Calculated properties

Compound, Space group, Theory, Result
Sr2AuSi, P21/m, r²SCAN, stiffness coefficient c46 0.3 GPa
cubic Y3MgO, Pm-3m, r²SCAN, stiffness coefficient c11 132 GPa; stiffness coefficient c12 45.1 GPa; stiffness coefficient c44 59.8 GPa